amorphous HfO2 with 6.7 OH per nm², reaction [C6H4FN]H* + Hf(NMe2)4 → [C6H4FN]Hf(NMe2)3* + HNMe2 (Hf(NMe2)4 = tetrakis(dimethylamido)hafnium) at a full inhibitor layer of FC6H4NH2 (bound by FC6H4NH2 + OH* → C6H5NF* + H2O; 3.3 per nm²), less one molecule per cell,, 1.19 nm² cell by rev-vdW-DF2//r2SCAN+rVV10 (remark: not checked against measurements; one patch of a glass that a learned potential made; other bonds change too) => reaction energy (from the separated reactants to the adsorbed products) -1.06 eV, reaction energy (from the separated reactants to the separated products) -0.76 eV